Simulation summary

## Ti2VN3 (space group Pnma)
DFT (r2SCAN) results
modulus of rigidity (G): 198 GPa
E-modulus: 482 GPa

## Sc3YC3 (space group P213)
r²SCAN+rVV10 results
modulus of rigidity (G): 52 GPa
E-modulus: 133 GPa

## OsRu7Zr8Te8 (space group F-43m)
DFT (r2SCAN) results
modulus of rigidity (G): 68 GPa
E-modulus: 177 GPa

## Sn3GaCuMgAs6 (space group P21)
DFT (r2SCAN) results
modulus of rigidity (G): 23 GPa
E-modulus: 62 GPa

## FeCo4Ge (space group Cmme)
DFT (r2SCAN) results
modulus of rigidity (G): 92 GPa
E-modulus: 238 GPa

## Sr3Lu2Si3O12 (space group Ia-3d)
DFT (r2SCAN) results
modulus of rigidity (G): 71 GPa
E-modulus: 179 GPa

## ThCa4B10C10 (space group P4/m)
DFT (r2SCAN) results
modulus of rigidity (G): 105 GPa
E-modulus: 259 GPa

## MgWOsZn (space group F-43m)
DFT (r2SCAN) results
modulus of rigidity (G): 73 GPa
E-modulus: 197 GPa